First-principles data

crystal; space group; observed; functional; result
NaYTe2; R-3m, rhombohedral; -; PBE; "mass density 4.74 g/cm^3; cohesion energy 3.87 eV per atom"
PbHgF4; P4/mmm, tetragonal; -; r²SCAN+rVV10; formation energy -2.12 eV per atom
ZnGa2SnAs4; I-42m, tetragonal; -; HSE06; theoretical band gap 0.96 eV
Li2HfF6; P-31m; -; PBE; magnetic moment 0.00 μB per atom
Cu3PdO4; P2/m, monoclinic; -; r2SCAN; volume 11.2 Å³/atom
Sc2TcO5; P4_2/m, tetragonal; -; r2SCAN; volume 11.5 Å³/atom
Mn2O3; Fdd2, orthorhombic; Mn2O3 (bixbyite, Tl2O3 type, Ia-3): density = 5.032 g/cm³ (298 K, X-ray density); r²SCAN+U+rVV10; mass density 5.25 g/cm^3
La2CrReO8; P-1, triclinic; -; r2SCAN; "mass density 6.94 g/cm^3; decomposition energy (negative if stable) 123 meV per atom; cohesion energy 6.14 eV per atom"
Li3NbO4; P-3m1, trigonal; -; PBEsol; mass density 3.13 g/cm^3
RbMnCrF6; P4_2/mmc, tetragonal; -; PBE; "largest atom-resolved magnetic moment 4.14 μ_B; saturation magnetisation μ_0M_s 0.68 T; energy of the lowest non-ferromagnetic order relative to the ferromagnetic state 6 meV per magnetic atom"
Y4MnFe3O12; P-1, triclinic; -; r2SCAN; volume 11.2 Å³/atom
Te2Cl; Pnma, orthorhombic; -; r2SCAN; volume 33.0 Å³/atom
BaNiTiSeS2; Cmcm, orthorhombic; -; r2SCAN; bulk modulus 64 GPa
BeGaReO6; P2_12_12, orthorhombic; -; r²SCAN+rVV10; magnetic moment 0.00 μB per atom
NaRuF6; R-3, rhombohedral; -; r2SCAN; volume 14.5 Å³/atom
Rb2Pt6Hg; P-3m1, trigonal; -; r2SCAN; magnetic moment 0.00 μB per atom